Calculations on the 90° Shockley partial in InAs [F-43m] (Burgers vector 1/6⟨112⟩, line along ⟨110⟩, glide plane (111), core structure: glide set, with the single-period reconstruction, dipole array with cores 21 Å apart) with r2SCAN meta-GGA (remark: not checked against measurements) yield a shortest In–As bond at the As dislocation core of 2.59 Å, a maximum In–As bond length at the As core of 2.78 Å and a d(As-As) at the As core of 2.50 Å.